Within RPBE//rev-vdW-DF2, *SiCl$_{4}$ → *SiCl$_{3}$ + *Cl over Ru(0001) is found to have a transition-state energy referenced to the vapor-phase reactant of 1.14 eV. the reaction Rh(acac)(cod)* → Rh(acac)* + cod* on Rh(111) precovered with 2.5 CH3 per nm² (1.57 nm² cell, acac: acetylacetonate, cod: 1,5-cyclooctadiene) was studied in rev-vdW-DF2 (remark: this method missed its lab check on clean surfaces' barriers; the search may have missed a lower arrangement of the layer; DFT didn't follow the whole path), where its transition-state energy referenced to the vapor-phase reactant equals -0.92 eV.